Simulation summary

1. gas-phase reaction AlMe3 → AlMe2 + Me: a collision-limit estimate on PBE0-D3(BJ) (remark: not checked against measurements) log10 of an upper bound on the high-pressure rate constant in s⁻¹ (200 °C) -18.6, log10 of an upper bound on the high-pressure rate constant in s⁻¹ (300 °C) -12.2, log10 of an upper bound on the high-pressure rate constant in s⁻¹ (400 °C) -7.7
2. O vacancy in amorphous In–Ga–O with a cation ratio In:Ga of 2:1, average of 10 sites, O surrounded by 2 In + 1 Ga, Fermi level set to the CBM, referenced to ½O2: HSE06 (remark: a learned potential made the glass; not checked against measurements; some of its traps are shallow in r2SCAN, and may ionise in a larger cell) formation energy (charge 0) 3.48 eV
3. amorphous SiO2 with 4.1×10¹⁴ OH/cm², reaction O-H* + HfCp2Me2 → O-Hf(C5H5)2Me* + CH4 (HfCp2Me2 = bis(cyclopentadienyl)dimethylhafnium) at a full inhibitor layer of butylphosphonic acid (bound by BuPO3H2 + OH* → PC4H10O3* + H2O; 3.4 per nm²), less one molecule per cell,, lateral cell area 1.45 nm², under 10 Pa of gas: transition-state theory on rev-vdW-DF2//r²SCAN+rVV10 (remark: not checked against measurements; a higher saddle may lie on the way; one patch of a glass that a learned potential made; the slab has a lower form; with estimated vibrations) log10 of the rate constant of the reaction from the adsorbed state in s⁻¹ (250 °C) 2.4
4. gaseous IrFCl3, name: trichlorofluoroiridium: B2GP-PLYP-D3(BJ)//ωB97X-D3(BJ) (remark: not checked against measurements) adiabatic ionization energy 9.79 eV, vertical electron affinity 4.22 eV, adiabatic electron affinity 4.39 eV, anion vertical detachment energy 4.55 eV
5. SF6 on the 2×1 reconstructed Si(100) surface terminated by one F per dimer atom, coverage 0.85 per nm², reacted: split into SF4 (unbound) and 2 × F (on Si), 2 S-F bonds opened: ωB97M-V//r²SCAN+rVV10 (remark: not checked against measurements; other products may be lower) reactive adsorption energy from the gas (negative if exothermic) -4.41 eV
6. the aqueous cleavage of the Si-H bond of Si(SiH3)(OH)2-H (a cluster model of silicon) by HF, 3 further explicit waters, etchant at 1 mol/L, associative path: PBE0-D3(BJ)/SMD//B3LYP-D4 (remark: this method missed its lab check) Gibbs energy barrier at 25 °C (largest rise from the reactants or any minimum reached first) 55.8 kJ/mol, log10 of the Eyring rate per bond in s⁻¹ (25 °C, 1 mol/L of etchant) 3.0
7. the gas-phase reaction Pt(MeCp)(CH3)3 → Pt(MeCp)(CH3)2 + CH3: a collision-limit estimate on PBE0-D3(BJ) with Lindemann falloff (remark: not checked against measurements) log10 of an upper bound on the rate constant in s⁻¹ (300 °C, in 100 Pa of N2) -0.4
8. borosilicate glass with four B to 15 Si (modelled as Si30B8O72), reaction B-O + HF → B-F + H-O of one molecule with one B-O bond, at one 1.36 Å bond picked as typical, with the attacked B bonded to 3 O, and the leaving O to 1 B and 1 Si at an angle of 125° to the bond: r²SCAN+rVV10 (remark: this method missed its lab check on reaction energies; the glass is a bond-switching model; the attacked bond doesn't fully break) free energy of reaction (each gas at 1 bar, 25 °C) 0.05 eV, free energy of reaction (each gas at 1 bar, 400 °C) 0.63 eV, free energy of reaction (each gas at 1 bar, 900 °C) 1.38 eV
9. Al substituting for N in a TiN(001)/monoclinic ZrO2(010)/TiN(001) stack, 2.4 Å from the electrode's outermost atomic layer at interface 1, bonded to 5 Ti, 9.2×10¹³ cm⁻²: LAK (remark: one site in one model; the defect moves or rebonds away from this site; includes another atom's leaving its site) Bader charge of the Al atom 2.54 e
10. reactant complex for gas-phase oxidative addition of H2O to RhCl(CO)2 to give RhH(OH)Cl(CO)2, 2S+1 = 1: PW6B95-D3(BJ)//ωB97X-D3(BJ) (remark: not checked against measurements) enthalpy at 298 K relative to the separated reactants -101.3 kJ/mol
11. H transfer from adsorbed CH3NCH2 to the Mo/Si-terminated tetragonal MoSi2(110) surface to give CH2NCH2* and H*: optB88-vdW//rev-vdW-DF2 (remark: not checked against measurements) reaction energy (each species adsorbed separately) 0.51 eV
12. 2H-WSe2 (P63/mmc) with V on 2% of the W sites (3.2×10²⁰ cm⁻³), bulk layered crystal, periodic array of neutral dopants, at the undoped r2SCAN+rVV10 lattice, no spin-orbit coupling: r²SCAN on r²SCAN+rVV10 geometries (remark: the same calculation in HSE06 missed its lab check) optical effective mass (undoped host with as many holes in rigid bands) 0.855 m_e, unscreened plasma energy (undoped host with as many holes in rigid bands) 0.721 eV
13. cubic Ta (#229), relaxed (112)[-1-11] shear, constant hydrostatic P = 8 GPa, stress and strain measured from the pressurized state: PBEsol true shear stress (at 1.4% shear strain) 0.97 GPa, true shear stress (at 3.5% shear strain) 2.39 GPa, true shear stress (at 7% shear strain) 4.63 GPa, true shear stress (at 10.5% shear strain) 6.06 GPa, true shear stress (at 14% shear strain) 7.04 GPa
14. Pbcn Hf0.5Zr0.5O2 (010) slab in vacuum (6 cation layers), clean slab, Hf and Zr on alternating planes, indexed to a 4.9 × 5.7 × 5.2 Å bulk cell: r²SCAN+rVV10 (remark: not checked against measurements) mean bond length of O bound to 2 cations (at the face with the higher vacuum level) 2.02 Å, mean Bader charge of O bound to 2 cations (at the face with the higher vacuum level) -1.28 e, mean bond length of O bound to 3 cations (at the face with the higher vacuum level) 2.09 Å, mean Bader charge of O bound to 3 cations (at the face with the higher vacuum level) -1.32 e
15. (11-20)-oriented 180° domain wall in Zn0.917Cd0.083O with the wurtzite structure, a-plane (armchair) inversion domain boundary, one random occupation of 240 lattice sites: r²SCAN+rVV10 (remark: not checked against measurements) wall energy 202 mJ/m², mean barrier for the wall to move one step, held flat 131 mJ/m²
16. the reaction SiH3SiH2* → SiH3* + SiH2* on Si-terminated TiSi(210) (axes b < c < a): RPBE//rev-vdW-DF2 (remark: not checked against measurements) reaction energy (each species adsorbed separately) 0.33 eV
17. InGaZnO4 in the amorphous state, O atom (bonded to 3 In and 1 Ga; 2.78 Å from the defect) at interstitial H (charge +1; as a hydroxyl; nearest metals In at 2.6 Å, In at 2.6 Å, In at 2.8 Å, Ga at 3.3 Å and In at 3.3 Å): r2SCAN (remark: such values missed their lab check; a learned potential made the glass) quadrupole coupling C_Q of ¹⁷O 1.99 MHz, field-gradient asymmetry η 0.17
18. gas-phase reaction Te(tBu)2 + H2O → Te(tBu)(OH) + isobutane: ωB97M-V//PBE0-D3(BJ) (remark: not checked against measurements) reaction enthalpy at 298 K 13.2 kJ/mol, Gibbs energy of reaction at 298 K and 1 bar 3 kJ/mol, Gibbs energy of reaction at 500 K and 1 bar -5 kJ/mol, Gibbs energy of reaction at 700 K and 1 bar -12 kJ/mol
19. gas-phase CHCl fragmenting into CH and atomic chlorine: r²SCAN-D4//ωB97X-D3(BJ) (remark: not checked against measurements; a ground state's spin is unsure) bond dissociation energy at 0 K 4.32 eV
20. monoclinic ZrO2 of space group P21/c doped with La (3.12% of cation sites) and Gd (3.12% of cation sites), compensated by vacancies on 1.56% of O sites, zero external stress, random alloy modelled by one Zr30LaGdO63 SQS: r²SCAN+rVV10 (remark: not checked against measurements) energy relative to the polar Pca21 phase -15.4 meV per formula unit
21. SiH3* dissociation to SiH2* + H* over the Ru/Si-terminated CsCl-type RuSi(110) slab: rev-vdW-DF2 (remark: this method missed its lab check) activation barrier from the adsorbed reactant 0.61 eV
22. cubic RhSi (#198), freestanding 0.54 nm (111) film, asymmetric slab of 8 atomic layers, Rh-terminated top surface cut 0.81 Å above the next Si layer, T = 300 K, transport along [1-21]: PBEsol + non-self-consistent spin-orbit coupling on rescaled r²SCAN geometries (remark: not checked against measurements) ballistic conductance per width (Fermi level shifted by -0.2 eV) 1.86 G₀/nm, ballistic conductance per width (Fermi level shifted by -0.1 eV) 2.40 G₀/nm, ballistic conductance per width (Fermi level shifted by +0.1 eV) 2.21 G₀/nm, ballistic conductance per width (Fermi level shifted by +0.2 eV) 1.84 G₀/nm
23. Sn-doped, O-deficient polar orthorhombic Pca2_1 ZrO2 with Sn on 6.25% of cation sites and uncompensated vacancies on 3.12% of O sites, zero external stress, random alloy modelled by one Zr30Sn2O62 SQS: PBEsol (remark: not checked against measurements) lattice constant a 5.277 Å, lattice constant b 5.037 Å, lattice constant c 5.091 Å
24. (21-30)-oriented 180° domain wall in BN with the wurtzite structure, array of kinks spaced 2.5 cells apart on an IDB*, wall moves as the kinks move, +2% equibiaxial strain in the (0001) plane: r²SCAN+rVV10 (remark: this method missed its lab check) expansion across the wall 3 pm
25. clean, distorted cubic TaN(100) surface, surface Ta atom (bonded to H and 5 N, and to Si of the adsorbate; 0.6 Å below the adsorbate-free surface's top heavy atom; one of 2 alike) beside reacted Si2H6 (split into 2 × SiH3 (on Ta)), θ = 0.65 nm⁻²: PBEsol ΔSCF on r²SCAN+rVV10 geometries (remark: its lab check passed, but had no case like this; the thin slab distorts; the surface is metastable, as it has a lower form; the slab is probably too thin, so it may be 0.4 eV off; other products may be lower) core-level Ta 4f7/2 binding-energy shift (relative to the substrate's own line) -0.27 eV
26. Si(OSiH3)2(OH)–CH3 + F⁻(aq) (Si–C cleavage, low-k OSG cluster model), 3 additional explicit water molecules, 1 M etchant, associative mechanism: ωB97M-V/SMD//B3LYP-D4 (remark: this method missed its lab check) gas-phase electronic part of the Gibbs energy barrier at 25 °C 26.8 kJ/mol, continuum solvation part of the Gibbs energy barrier at 25 °C 80.0 kJ/mol, zero-point part of the Gibbs energy barrier at 25 °C 1.3 kJ/mol, thermal enthalpy part of the Gibbs energy barrier at 25 °C -3.5 kJ/mol, entropic (-TΔS) part of the Gibbs energy barrier at 25 °C 64.9 kJ/mol
27. 4H-SiC, Cu_Si defect, minimum-energy configuration at every charge state: HSE06 (remark: not checked against measurements) transition level above valence band (0/-1) 1.25 eV, pressure coefficient of the transition level's height above the valence band (0/-1) 2 meV/GPa, pressure coefficient of the transition level's depth below the conduction band (0/-1) 0 meV/GPa
28. CH2CCC on (010)-oriented ScSi with a mixed Sc/Si terminating layer (crystal axes chosen so that c < a < b): r²SCAN+rVV10//rev-vdW-DF2 (remark: the same calculation in rev-vdW-DF2 missed its lab check) formation energy (against CH4(g) and H2(g)) 6.11 eV
29. Mo(110) with one threefold-site O atom per two top-layer Mo atoms (2×1 periodicity), Si atom (in C2H8NSi; bonded to 2 H and N, and to O of the surface) of reacted SiH3(NMe2) (split into C2H8NSi (on Mo and O) and H (on Mo)), θ = 0.89 nm⁻²: r²SCAN ΔSCF on r²SCAN+rVV10 geometries (remark: its lab check passed, but had no case like this; other products may be lower) core-level Si 2p3/2 binding energy (from the Fermi level, calibrated to one measured line) 101.81 eV
30. cubic InP (#216), tensile axis ∥ [100], all other σij = 0: PBEsol true tensile stress (at 30% tensile strain) 17.9 GPa, true tensile stress (at 32.5% tensile strain) 18.1 GPa, true tensile stress (at 35% tensile strain) 17.7 GPa
31. gaseous [Pb(NEt2)2]2: PBE0-D3(BJ) dipole moment 0.48 D, HOMO energy -5.16 eV, calculated HOMO-LUMO gap 4.51 eV, zero-point energy 1454.2 kJ/mol, standard entropy at 298 K 853 J/(mol K), harmonic wavenumber of the strongest infrared band 3114 cm-1
32. monoclinic HfO2, H_i–N_i center, total spin moment of 1 μB in the +1 charge state and 0 μB in the 0 charge state, with a metastable structure in the +1 charge state: HSE06 (remark: one charge is never the lowest (negative U); such values missed their lab check) emission width at 0 K (electron capture at charge +1) 0.53 eV